Simulation summary

Si7C (Pm, no. 6) / DFT-PBEsol / energy of formation: 0.17 eV per atom
Ru2Co4Ni (R3m, no. 160) / DFT (r2SCAN) (remark: doubtful: it includes the strain energy of another functional's geometry) / energy of formation: 0.17 eV per atom
Ca2Cu3AlPb4 (P-4m2) / PET-OMat-S (machine-learned potential) / energy of formation: -0.09 eV per atom
PbCO3 (Pmmn, no. 59) / rev-vdW-DF2 / energy of formation: -1.45 eV per atom [lab value: PbCO3 (cerussite, Pnma): formation enthalpy = -699.2 kJ/mol (298.15 K)]
Zr2MoAg (P4/mmm, no. 123) / hybrid DFT (HSE06) (remark: doubtful: it includes the strain energy of another functional's geometry) / energy of formation: -0.08 eV per atom
CH6F6N3Bi (R-3m) / MS-B86bl (remark: doubtful: it includes the strain energy of another functional's geometry) / energy of formation: -0.91 eV per atom
La4Rh4InPb (C2/m, no. 12) / DFT (r2SCAN) / energy of formation: -0.76 eV per atom
Cd5Hg3S7Te (Cm, no. 8) / DFT-PBEsol / energy of formation: -0.41 eV per atom
SrMoTeO6 (P312, no. 149) / MS-PBEl / energy of formation: -1.85 eV per atom
Nb5Se2 (I4/mmm, no. 139) / rev-vdW-DF2 / energy of formation: -0.45 eV per atom
AgCo4 (I4/m, no. 87) / BEEF-vdW (remark: doubtful: it includes the strain energy of another functional's geometry) / energy of formation: 0.32 eV per atom
MgScAl6 (P4/mmm, no. 123) / PET-OMat-S (machine-learned potential) / energy of formation: -0.20 eV per atom